r2SCAN gives an In atom (bonded to 6 O at 2.12 to 2.31 Å) in amorphous phase of In-Ga-Zn-O with 3:1:1 cation stoichiometry (sample 5, generated by quenching, no defect introduced) (remark: such values missed their lab check, which had only other elements; a learned potential made the glass) a quadrupole coupling constant C_Q of ¹¹⁵In of 172 MHz and an electric-field-gradient (EFG) asymmetry η of 0.57.
r2SCAN gives an In atom (bonded to 5 O at 2.05 to 2.22 Å) in amorphous phase of In-Ga-Zn-O with 10:1:1 cation stoichiometry (sample 5, generated by quenching, no defect introduced) (remark: such values missed their lab check, which had only other elements; a learned potential made the glass) a quadrupole coupling constant C_Q of ¹¹⁵In of 139 MHz and an electric-field-gradient (EFG) asymmetry η of 0.40.
LAK on r²SCAN geometries predicts that an In atom (bonded to 6 O; 3.06 Å from the defect) at interstitial H (charge -1; as a hydroxyl; nearest metals In at 2.4 Å, Ga at 2.4 Å, In at 2.6 Å, In at 2.6 Å and In at 3.1 Å) in amorphous In-Ga oxide (In:Ga = 2:1) (remark: such values missed their lab check, which had only other elements; a learned potential made the glass; metals trap two of the electrons, and in HSE06 such forms are almost never as stable as charge +1; includes a lasting rearrangement of the glass) has a quadrupole coupling constant C_Q of ¹¹⁵In of 135 MHz.
r2SCAN predicts that an In atom (bonded to 5 O at 2.05 to 2.21 Å) in amorphous In-Ga mixed oxide with a molar In-to-Ga ratio of 3:1 (sample 6, generated by quenching, no defect introduced) (remark: such values missed their lab check, which had only other elements; a learned potential made the glass) has a quadrupole coupling constant C_Q of ¹¹⁵In of 239 MHz and an electric-field-gradient (EFG) asymmetry η of 0.50.
HSE06 on r²SCAN geometries gives an In atom (bonded to 5 O; 3.19 Å from the defect) at an O vacancy holding two H (charge +2; as one H on metal and a hydroxyl; the missing O was bonded to 2 In and 2 Zn; nearest metals Zn at 2.2 Å, In at 2.2 Å, Zn at 2.3 Å, In at 2.6 Å and In at 2.9 Å) in amorphous In-Zn mixed oxide with a molar In-to-Zn ratio of 2:1 (remark: such values missed their lab check, which had only other elements; a learned potential made the glass; includes a lasting rearrangement of the glass) a quadrupole coupling constant C_Q of ¹¹⁵In of 238 MHz.
r2SCAN predicts that an In atom (bonded to 7 O at 2.10 to 2.39 Å) in amorphous phase of In-Ga-Zn-O with 3:2:1 cation stoichiometry (sample 6, generated by quenching, no defect introduced) (remark: such values missed their lab check, which had only other elements; a learned potential made the glass) has a quadrupole coupling constant C_Q of ¹¹⁵In of 184 MHz and an electric-field-gradient (EFG) asymmetry η of 0.19.
HSE06 on r²SCAN geometries gives an In atom (bonded to 6 O; 3.87 Å from the defect) at an O vacancy with one H 3.8 Å away (charge -1; as H on metal; the missing O was bonded to 3 In; the metals nearest to the vacant site are In at 1.8 Å, In at 1.9 Å, In at 2.2 Å, In at 3.5 Å and In at 3.5 Å) in amorphous In2O3 (remark: such values missed their lab check, which had only other elements; a learned potential made the glass; it may ionize in a larger cell; metals trap two of the electrons, and in HSE06 such forms are almost never as stable as charge +1) a quadrupole coupling constant C_Q of ¹¹⁵In of 336 MHz.
LAK on r²SCAN geometries predicts that an In atom (with a share of the trapped electrons; neighbours O at 2.19, 2.19, 2.27, 2.36 and 2.40 Å; nearest metal Ga at 2.74 Å; 2.23 Å from the defect) at an O vacancy holding one H (charge -1; as H on metal; the missing O was bonded to 1 In and 2 Ga; nearest metals Ga at 1.7 Å, Ga at 1.9 Å, In at 2.2 Å, In at 3.2 Å and Ga at 3.5 Å) in amorphous In-Ga oxide (In:Ga = 1:2) (remark: such values missed their lab check, which had only other elements; a learned potential made the glass; the structure isn't a minimum in HSE06; metals trap two of the electrons, and in HSE06 such forms are almost never as stable as charge +1) has a quadrupole coupling constant C_Q of ¹¹⁵In of -136 MHz and an electric-field-gradient (EFG) asymmetry η of 0.54.